According to DFT-r2SCAN, the (011) surface of CuMnCrO4 (Imma) (ending in Cu over 3 O, from the bulk band edges) has an ionization potential of 6.0 eV. According to DFT-HSE06, a (02-21) slab of rhombohedral O6RhSr4 (R-3c, no. 167) (O-terminated, with O, Sr2O (out of Sr2O2) and O beneath, from the bulk band edges) has an ionization potential of 4.9 eV. At the DFT-HSE06 level, the (001) surface of Cu10Hg3Zn2Sn5S20 (C2) (ending in S over Cu, S, Sn, S, Cu, S, Hg, S, Cu and S, from the bulk band edges) shows an ionization potential of 6.6 eV. At the r2SCAN+rVV10 level, a (001) slab of tetragonal CuInSe4Sn (I-4, no. 82) (terminated by a half layer of Sn, with 2 Se beneath, from the bulk band edges) shows an ionization potential of 5.1 eV. At the DFT-HSE06 level, a (111) slab of cubic magnesium cobalt sulfide (Fd-3m, no. 227) (terminated by a half layer of Co, with Mg beneath, from the bulk band edges) shows an ionization potential of 4.6 eV. At the DFT-r2SCAN level, a (001) slab of chalcopyrite GaInP2 (terminated by a half layer of InGa, with 2 P beneath, from the bulk band edges) shows an ionization potential of 4.6 eV. According to DFT-r2SCAN, a (001) slab of monoclinic CdCu2S3SeSi (Cm, no. 8) (terminated by a half layer of Cu, with 2 S beneath, from the bulk band edges) has an ionization potential of 5.1 eV. At the DFT-r2SCAN level, the (001) surface of Ta2Co2AlSb (I-42d) (ending in half a plane of Co over Ta2AlSb, from the bulk band edges) shows an ionization potential of 4.2 eV.